DFT results

With DFT-r2SCAN, we obtain for a B–C defect pair (B_{N}–C_{N}) in hexagonal boron nitride (at the experimental lattice parameters, charge state +1) (remark: such values missed their lab check, which had only other elements) a defect-induced change in the 1s binding energy of one boron atom 3.9 Å from the center of the defect (initial-state model, relative to the perfect crystal) of 1.07 eV and a defect-induced change in the 1s binding energy of one boron atom 4.0 Å from the center of the defect (initial-state model, relative to the perfect crystal) of 1.19 eV.